DFT results

1. Au4LaPd (space group P-6m2): r2SCAN unscreened Drude plasma frequency ħω_p 4.62 eV, minimum unscreened plasma energy over polarizations 3.74 eV, first (lowest) plasmon energy 23.57 eV, localised surface plasmon Q factor (−ε1/ε2) for 633 nm light 0.19, opaque-surface solar absorptance α_sol 36 %, luminous transmittance T_lum for a 10 nm thin film 34 %
2. CoFeZr2 (space group P4/mmm): r2SCAN shortest Zr–Fe bond length 2.76 Å, shortest Zr–Co bond length 2.78 Å
3. Ba3Sc2(PO4)4 (space group P21/c): r2SCAN B0 57 GPa
4. AgCl6K2Y (space group P21/c): r2SCAN+rVV10 cell volume per atom 27.0 Å³/atom
5. Rh5UZn2 (space group I4/mmm): r2SCAN density of states at the Fermi level with spin-orbit coupling 0.51 per eV per atom
6. CuZr2 (space group I4/mmm): r2SCAN Vzz(Zr) -0.79 ×10²¹ V/m², asymmetry parameter η of the Zr EFG tensor 0.00, Zr NQCC (absolute value) 3.35 MHz, frequency of the uppermost Zr NQR line 1.01 MHz, Vzz(Cu) -3.19 ×10²¹ V/m², asymmetry parameter η of the Cu EFG tensor 0.00
7. BiInO6Sb (space group P42nm): HSE06 calculated energy band gap 0.00 eV
8. In3Li4O24ScSi8 (space group P2): r2SCAN shortest Si–O bond length 1.60 Å, shortest Li–O bond length 2.00 Å, shortest Sc–O bond length 2.01 Å, shortest In–O bond length 2.09 Å